PBEsol gives the band of the bend of OH bonded to Hf and Si (one mode per cell) at the reacting site before the step O-HfCl3* + H2Se → O-HfCl2(SeH)* + HCl (earlier: HfCl4 binds at O-H and loses Cl as HCl) on SiO2(101) (α-cristobalite, 4.9 single silanols/nm²) (lateral cell size 1.6 nm²) (remark: such values missed their lab check in r2SCAN+rVV10) a harmonic wavenumber of 1142 cm-1.
rev-vdW-DF2 predicts that the band of the umbrella of GeH3 bonded to Ge (one mode per cell) at the reacting site after the step Ge2H6(g) → Ge2H5* + H* (at the two atoms of one dimer (bare Ge and bare Ge)) on otherwise H-terminated Si(001)-2×1 (lateral cell size 2.4 nm²) (remark: the product may have lower forms) has a harmonic wavenumber of 758 cm-1.
PBEsol gives the band of the C-C stretch of CH2 bonded to C and Ru (mixed with the umbrella of CH3 bonded to C; scissor of CH2 bonded to C and Ru; the higher in wavenumber of 2 such; one mode per cell) at the reacting site after the step Ru(dmbd)(CO)3 → Ru(dmbd)(CO)2* + CO (dmbd = 2,3-dimethylbutadiene) on β-phase Si3N4 (0001) surface with areal densities of 6.0 NH2/nm² and 6.0 NH/nm² (lateral cell size 1.5 nm²) (remark: such values missed their lab check in r2SCAN+rVV10; the product may have lower forms) a harmonic wavenumber of 1297 cm-1.